DFT results

MVS gives monoclinic V<sub>2</sub>Sn<sub>3</sub>Te<sub>10</sub> (space group C2/m) a DOS near E<sub>F</sub> (about ±0.4 eV) of 0.544 states/eV per atom, a spin polarization ratio near the Fermi energy of 29.08 % and a max. atomic spin moment m<sub>s</sub> of 1.540 μ_B. DFT (PBEsol) gives iridium at the cobalt position (site 2 of 4) in trigonal Mg<sub>3</sub>HfCo<sub>8</sub> (space group P3m1) (1 in 24) a DOS near E<sub>F</sub> (about ±0.4 eV) of 1.135 states/eV per atom, a spin polarization ratio near the Fermi energy of -41.12 %, a total spin magnetic moment of the cell of 24.85 μ_B and a max. atomic spin moment m<sub>s</sub> of 1.307 μ_B.